Calculated properties

LaNiO2 (P4/mmm), La and Ni on each other's sites, charge: 0 / r2SCAN+U (remark: ends as another defect, in which an exchanged atom lies far from the site that it was given) / energy to exchange two nearby atoms: 2.83 eV
Sr2Al6O11 (Pnnm), interstitial H / r2SCAN with HSE06 band edges / transition level above valence band (+1/-1): 3.77 eV / transition level below conduction band (+1/-1): 2.17 eV